Computed values

BN (boron nitride), B primary knock-on atom (PKA), h-BN structure, bonded to 3 N, 192-atom cell, 0 K, r2SCAN+rVV10 lattice parameters, PKA direction [1 -0.49 -0.51 -0.02] in four-index notation, 31° off-bond, 0.1 Å impact parameter on the B atom 2.5 Å ahead by r2SCAN molecular dynamics (remark: not checked against measurements) => threshold displacement energy for any permanent damage 64.5 eV, Ed (Frenkel defect, not necessarily of the primary knock-on atom) 64.5 eV
InP (indium(III) phosphide) (F-43m), P primary knock-on atom (PKA), PKA bonded to 4 In, 144-atom supercell, T = 0 K, recoil about 3° off [110] and 33° from the direction to a bonded neighbor, impact parameter 0.2 Å with the P atom 4.2 Å ahead by r2SCAN molecular dynamics (remark: not checked against measurements; may be off, as a trajectory didn't conserve energy well) => threshold displacement energy for any permanent damage 16.4 eV, Ed (Frenkel defect, not necessarily of the primary knock-on atom) 16.4 eV
GaN (gallium(III) nitride) (P6₃mc), Ga primary knock-on atom (PKA), wurtzite, coordinated by 4 N, 192-atom supercell at 0 K, recoil direction about 3° from [000-1] and 69° from the direction to a bonded neighbor, impact parameter 0.2 Å with the N atom 3.2 Å ahead by r2SCAN molecular dynamics (remark: not checked against measurements) => threshold displacement energy for any permanent damage 49.1 eV
Sb₂Te₃ (antimony(III) telluride), Sb primary knock-on atom (PKA), tetradymite, 6 Te neighbours, 140 atoms, 0 K, r2SCAN+rVV10 lattice, kick direction [-0.84 1 -0.16 -0.28], 14° off the nearest bond, impact parameter 0.8 Å at the Te atom 3.1 Å downstream by r2SCAN molecular dynamics (remark: not checked against measurements; an atom ends near the limit at which its site counts as vacant) => Ed (Frenkel defect, not necessarily of the primary knock-on atom) 10.4 eV